Crystal, Case, Theory, Remark, Electric quadrupole interaction constant C_Q(⁶⁷Zn) [MHz]
amorphous In-Zn oxide (In:Zn = 1:2), "Zn atom (bonded to 4 O at 1.95 to 2.07 Å), defect-free, quenched sample 4", HSE06 on r2SCAN geometries, such values missed their lab check; a learned potential made the glass, -25.7
amorphous In-Ga-Zn oxide (In:Ga:Zn = 1:1:2), "Zn atom (bonded to 4 O; 3.49 Å from the defect) at an O vacancy holding two H (charge +2; as one H on metal and a hydroxyl; the missing O was bonded to 2 In and 2 Zn; nearest metals Zn at 1.9 Å, In at 2.2 Å, In at 2.5 Å, Zn at 2.6 Å and Ga at 3.3 Å)", HSE06 on r2SCAN geometries, such values missed their lab check; a learned potential made the glass, -20.5